Task: estimate the PBEsol result for Si: silicon with 2 C, 1 N and 1 H added, and 1 Si removed, structure 540ec3.
Answer: energy from the start -1.70 eV